DFT results

Q: What does HSE06 + spin-orbit coupling give for SrZnSi (P6<sub>3</sub>/mmc, no. 194)?
A: The intrinsic Seebeck coefficient at room temperature is -10 μV/K, the intrinsic Seebeck coefficient at 600 K is -5 μV/K and the intrinsic Seebeck coefficient at 900 K is 1 μV/K.